Calculated properties

crystal; case; method; remark; result
Ge-doped polar orthorhombic Hf0.5Zr0.5O2 (Pca2₁) with Ge on 6.25% of cation sites; (111)-oriented film, ε = -2% (biaxial), one Hf15Zr15Ge2O64 special quasirandom structure, monodomain, x1 along the long cell axis, x3 along P referenced to fluorite; DFT-PBEsol; not checked against measurements; piezoelectric constant d33,f of a clamped film (along its normal) -10.00 pm/V
MeSH adsorbed on amorphous SiO2 with 4.1 OH per nm²; associative (non-dissociative) adsorption at 0.69 nm⁻²; r2SCAN+rVV10; "one small patch, and a learned potential made the glass; the surface is metastable, as it has a lower form"; "shortest hydrogen bond (O-H···S, from the surface's H to the acceptor) 2.37 Å; largest change in S-C bond length on adsorption 0.004 Å; largest change in S-H bond length on adsorption 0.001 Å; largest change in C-H bond length on adsorption 0.000 Å"
gaseous SnMe3(Me-amd); name: (N,N'-dimethylacetamidinato)trimethyltin; ωB97X-D3(BJ); -; "shortest Sn-C distance (center to ligand) 2.124 Å; longest Sn-C distance (center to ligand) 2.149 Å; shortest Sn-N distance (center to ligand) 2.082 Å; longest Sn-N distance (center to ligand) 2.688 Å; smallest C-Sn-C angle 108 degrees; largest C-Sn-C angle 117 degrees"
Ga dangling bond (backed by two As and one O) with added OH near the interface of Al2O3 on cation-terminated In0.5Ga0.5As(001); 0.4 Å beneath interface 1 in In0.5Ga0.5As, upper cation-terminated (001) In0.5Ga0.5As–Al2O3 interface; DFT-r2SCAN; "one site in one model; the site was built around H, so may be tight; a lower structure may be missing; not checked against measurements"; "passivation reaction energy (negative if exothermic) exchanging atoms with O2 molecules and H2 molecules (Fermi level at mid-gap of In0.5Ga0.5As) -3.31 eV; passivation reaction energy (negative if exothermic) from H2O, releasing 1/2 H2 (Fermi level at mid-gap of In0.5Ga0.5As) -0.82 eV"
elementary step CCHCH2CCCH2CH2CO* + O* → CCHCHCCCH2CH2CO* + OH* on Ru(0001); -; harmonic transition-state theory on r2SCAN+rVV10//rev-vdW-DF2; the same calculation in rev-vdW-DF2 missed its lab check on barriers; "log10 of the forward rate constant in s⁻¹ (200 °C, per site at unit coverages) -2.2; log10 of the forward rate constant in s⁻¹ (300 °C, per site at unit coverages) 0.5; log10 of the forward rate constant in s⁻¹ (400 °C, per site at unit coverages) 2.5; log10 of the backward rate constant in s⁻¹ (300 °C, per site at unit coverages) 3.6"
H-passivated Ge(100)-2×1 surface made up of H–Ge–Ge–H dimers; band of the bend of GeH bonded to three Ge (4 modes per cell) at the reacting site before the step Ge-H* + HfCl4 → Ge-HfCl3* + HCl, cell area 1.3 nm²; DFT-PBEsol; "not checked against measurements; rough, from few k-points"; infrared intensity (per cell, summed over both in-plane directions) 2200 km/mol
the gas-phase protolysis Si(CH3)3(N(CH3)2) + CH3OH → Si(CH3)2(N(CH3)2)(OCH3) + CH4; -; ωB97X-D3(BJ); -; "reaction entropy at 298 K and 1 bar -19.2 J/(mol K); zero-point contribution to the reaction enthalpy -1.5 kJ/mol"
the reaction 1/2 [RhCl(PF3)2]2(g) + 1/4 CH3OH(g) → Rh(s) + 2 PF3(g) + 1/4 CO(g) + HCl(g); -; CCSD(T) with measured sublimation enthalpies; -; reaction enthalpy at 298 K 1.16 eV
bare W(110); "reaction HfCp(NMe2)3 → C11H22HfN3* + H* (by C-H scission; HfCp(NMe2)3 = (cyclopentadienyl)tris(dimethylamido)hafnium) at a full inhibitor layer of HCOOH (bound by HCOOH → CHO2* + ½ H2; 7.4 per nm²), 1.48 nm² cell"; r2SCAN+rVV10; "not checked against measurements; the inhibitors move aside, over an unknown barrier"; "transition-state energy (relative to the separated reactants) 0.36 eV; activation barrier (from the adsorbed state) 1.29 eV; shift of the transition-state energy by the inhibitor (inhibited less uninhibited surface, each at its best site) 3.57 eV; reaction energy (from the separated reactants to the adsorbed products) -0.25 eV"
H loss from CH3C(CH3)NH* to give CH3C(CH3)N* and H* on the N-terminated (10-11) facet of epsilon-TaN; -; harmonic transition-state theory on optB88-vdW//rev-vdW-DF2; the same calculation in rev-vdW-DF2 missed its lab check on barriers; "log10 of the forward rate constant in s⁻¹ (200 °C) -0.5; log10 of the forward rate constant in s⁻¹ (300 °C) 2.0; log10 of the forward rate constant in s⁻¹ (400 °C) 3.7; log10 of the backward rate constant in s⁻¹ (300 °C, per site at unit coverages) -3.3; log10 of the reaction probability per collision from the gas (300 °C) 0.0"
the aqueous cleavage of the Si-N bond of Si(OSiH3)2(NH2)-NHSiH3 (a cluster model of silicon oxynitride) by F⁻; 3 further explicit waters, etchant at 1 mol/L, associative path; ωB97M-V/SMD//B3LYP-D4; this method missed its lab check; "Gibbs energy of the third intermediate relative to the separated reactants (adduct, 25 °C) 23.3 kJ/mol; Gibbs energy of the fourth intermediate relative to the separated reactants (adduct, 25 °C) 47.8 kJ/mol; Gibbs energy of the fifth intermediate relative to the separated reactants (adduct, 25 °C) 58.0 kJ/mol; Gibbs energy of the sixth transition state relative to the separated reactants (Si-N breaks, 25 °C) 58.4 kJ/mol; Gibbs energy of the product complex relative to the separated reactants (25 °C) 6.7 kJ/mol"
reaction Al(CH3)3* → Al(CH3)2* + CH3* on Al/Ni-terminated NiAl(110) precovered with 3.7 (Cp) per nm²; surface cell area 1.64 nm²; harmonic transition-state theory on RPBE//rev-vdW-DF2; "it may split as it lands; the barrier may be too high, as the path starts above the reactants' lowest state; the saddle has no imaginary mode on a rigid slab; the saddle is mainly another motion than the bond's breaking; may be too fast, as any rise to the separated fragments isn't counted; the reactant is unbound in this method, so this means little"; "log10 of the forward rate constant in s⁻¹ (200 °C) -9.5; log10 of the forward rate constant in s⁻¹ (300 °C) -6.1; log10 of the forward rate constant in s⁻¹ (400 °C) -3.7"